First-principles data

## monoclinic C7H11NO4 [P2_1, #4], under 4 GPa
DFT (LDA) results
remark: doubtful
average electron effective mass: 3.88 m0

## tetragonal lanthanum tantalate [I4_1/a, #88]
DFT-PBEsol results
average electron effective mass: 2.01 m0

## Cu6SnMoS8 [F-43m], at 4 GPa
DFT-r2SCAN results
average electron effective mass: 2.30 m0

## LiInC [P63/mmc]
DFT-r2SCAN results
average electron effective mass: 0.05 m0

## rhombohedral MgLa2SiO6 [R-3, #148], under biaxial strain of -1.2% in the (0001) plane
DFT-r2SCAN results
average electron effective mass: 0.74 m0

## hexagonal ScB2N3 [P6_3/m, #176], lattice parameters set to AlB2N3 values
rVV10 results
average electron effective mass: 0.70 m0

## monoclinic C3IN [P2_1/m, #11], under 3 GPa
HSE06+D3 results
average electron effective mass: 0.63 m0

## tetragonal magnesium titanate [P4mm, #99]
rev-vdW-DF2 results
remark: doubtful
average electron effective mass: 1.01 m0

## monoclinic C8H8I4 [P2_1/c, #14], ε_[010] = +2%, uniaxial
r²SCAN+D3(BJ) results
average electron effective mass: 1.81 m0

## tetragonal BaSiN2 [I-42d, #122]
SCAN+rVV10 results
average electron effective mass: 0.76 m0

## CH4N2Se [Pnma]
OFR2 results
average electron effective mass: 1.50 m0

## monoclinic C2H12B2N2 [P2_1/c, #14]
MVS results
remark: doubtful
average electron effective mass: 1.25 m0

## monoclinic thionyl chloride [P2_1/c, #14], under 4 GPa
r²SCAN+D3(BJ) results
remark: doubtful
average electron effective mass: 1.39 m0

## trigonal Sr2BO3Br [P321, #150]
DFT-r2SCAN results
average electron effective mass: 0.52 m0

## triclinic C9H11ClN2O [P-1, #2], under 1.5 GPa
r²SCAN+D4 results
remark: doubtful: the cell may not be fully relaxed
average electron effective mass: 4.83 m0

## monoclinic FrAg2CuTe2 [C2/m, #12]
GAM results
remark: doubtful: it relaxed to a cell whose proportions differ from the given one's by over 8%
average electron effective mass: 0.29 m0

## tetragonal C4H12Cl2CoN20 [P4nc, #104], under 16 GPa
r²SCAN+rVV10 results
remark: doubtful
average electron effective mass: 2.51 m0

## C5H5NO [P41212], at 6 GPa
r²SCAN+D3(BJ) results
remark: doubtful
average electron effective mass: 2.04 m0

## monoclinic SnSc2Se2Te2 [C2, #5], C2 site ordering
DFT-PBEsol results
remark: doubtful
average electron effective mass: 0.42 m0

## tetragonal ScTaN2O [P4mm, #99]
DFT (LDA) results
average electron effective mass: 0.28 m0

## tetragonal CuCdHgGaTe4 [I-4, #82]
DFT-r2SCAN results
average electron effective mass: 0.04 m0

## rhombohedral Sr3Ca5Ni2S12 [R32, #155]
DFT-PBEsol results
average electron effective mass: 0.52 m0

## monoclinic Li2SnGeS4 [Cm, #8], under biaxial strain of -1.5% in the (100) plane
DFT-PBEsol results
remark: doubtful
average electron effective mass: 0.41 m0

## orthorhombic Sc2SeO5 [Aem2, #39]
rVV10 results
remark: doubtful
average electron effective mass: 1.59 m0